DFT results

| formula | space group | system | method | remark | result |
|---|---|---|---|---|---|
| rhombohedral WNb2TaS8 | R3m | Cl_{S} (site 5 of 8), 1-in-24 replacement | r²SCAN+D3(BJ) | - | substitutional energy -0.57 eV |
| Al2In13Ga9Se24 | P31m | middle pair | SG4 | doubtful: it includes the strain energy of another functional's geometry | pair interaction energy (negative = attractive) 0.144 eV |
| Cu5Zn2Al | I4/mmm | (100) surface, 7.4 Å film | HSE12s | doubtful: it includes the strain energy of another functional's geometry | surface formation energy 1.33 J/m² |
| Ga2InTe3 | - | Va_{Te}^{×} (site 2 of 6) in a sheet, 36 atoms/cell | r²SCAN-L | doubtful | VBM depth below vacuum 5.18 eV |
| cubic BiBa3O | Pm-3m | - | DFT (LDA) | doubtful | average DOS within approximately ±0.4 eV of the Fermi level 0.621 states/eV per atom |
| rhombohedral Pt2CoRh (11-20) | R-3m | 8.1 Å thick | DFT-PBEsol | - | average DOS within approximately ±0.2 eV of the Fermi level 1.539 states/eV per atom; spin polarization near the Fermi level -15.47 %; largest local magnetic moment (spin contribution) 2.070 μB |
| GaIn2TeSe2 | - | Va_{In}^{×} (site 1 of 4) in a sheet, 36 atoms/cell | DFT-PBEsol | doubtful | workfunction 5.26 eV |
| cubic AlCuNiIr (110) | F-43m | 6.2 Å thick | HISS | doubtful: it includes the strain energy of another functional's geometry | surface formation energy 2.19 J/m² |
| In5GaAs2Sb4 | C2 | (100) surface, 6.7 Å film | DFT (LDA) | doubtful: it includes the strain energy of another functional's geometry | surface formation energy 0.62 J/m² |
| rhombohedral BiMoF6 | R-3 | Sb_{Bi}, 1-in-4 replacement | mBEEF | - | net spin magnetisation per cell 12 μB; largest local magnetic moment (spin contribution) 2.619 μB |
| CoPt2Ni2Si4 | P3m1 | (11-20) surface, 7.8 Å film | DFT (LDA) | - | workfunction 5.21 eV |
| orthorhombic PbTlBr3 | Cmcm | S_{Br} (2-fold site), 1-in-18 replacement | DFT-HSE06 | - | computed largest energy gap near the Fermi level 1.824 eV; computed E_LUMO − E_HOMO 0.985 eV; net spin magnetisation per cell 1 μB; largest local magnetic moment (spin contribution) 0.306 μB |